Computed values

Hf2ReRh (Fm-3m)
functional: r2SCAN
formation energy: -0.73 eV/atom

O5 Sr2 Zn3 (Immm, #71)
functional: r2SCAN
shear modulus: 58 GPa
Young's modulus: 150 GPa

As1 Bi1 Ca1 Mg1 O6 (Pnma, #62)
functional: r2SCAN
bulk modulus: 81 GPa

LiGdMg2Mo6O16 (P3m1)
functional: r2SCAN+U
shear modulus: 46 GPa
Young's modulus: 123 GPa